Calculated properties

r2SCANh run on monoclinic CdAlSbTe (Cm) finished: calculated band gap = 1.9 eV
r²SCAN run on monoclinic CsRbNa₂TiTe₄ (P2) (remark: doubtful) finished: mean electron effective mass = 4.73 m_e
GGA-PBEsol run on hexagonal LaRhP (P6₃/mmc) finished: lowest optical phonon at the zone centre (negative if imaginary) = 22.58 cm⁻¹
WC run on rhombohedral NaLaSn₂O₆ (R3) finished: calculated band gap = 1.8 eV
r²SCAN run on ZnCd4Se5 (R3m) finished: mean electron effective mass = 0.10 m_e
r²SCAN run on monoclinic ZrMnAu₄ (C2/m) finished: lowest optical phonon at the zone centre (negative if imaginary) = 64.58 cm⁻¹
AM05 run on hexagonal PdGaO₂ (P6₃/mmc) finished: volume = 11 Å³/atom
PET-OMat-S (machine-learned potential) run on cubic Cr₇Ge (Pm3̄), -1% (001) biaxial strain finished: energy relative to the unstrained cell = 3.335 meV/atom, mean in-plane stress, positive in tension = -4.563 GPa
r²SCAN run on triclinic CaMg₃P₂N₆ (P1) (remark: without LO-TO splitting) finished: highest zone-center phonon frequency = 1020 cm-1
GGA-PBEsol run on orthorhombic GaAl₃Sb₃As (Pmm2) finished: lowest optical phonon at the zone centre (negative if imaginary) = 56.64 cm⁻¹
v2-sregTM run on cubic Pb₂FeWO₆ (Fm3̄m), using the Ba₂FeWO₆ cell parameters finished: calculated band gap = 0.0 eV
RPA@r2SCAN run on Nb2CuGe (P4/mmm) finished: formation energy = -0.2 eV/atom
r²SCAN run on rhombohedral In₇P₆Sb (R3m), shear strain of +4.5% between the [11̄00] and [112̄0] directions (remark: without LO-TO splitting) finished: highest zone-center phonon frequency = 330 cm-1
OFR2 run on cubic TaOs₂In (Fm3̄m) finished: density of states within about 0.2 eV of the Fermi level = 0.045 states/eV per atom
LDA run on InAl3PAs3 (Pmm2) finished: volume = 23 Å³/atom
HSEsol run on orthorhombic Mg₃Rh₂Cu (Cmmm) finished: lowest optical phonon at the zone centre (negative if imaginary) = 83.73 cm⁻¹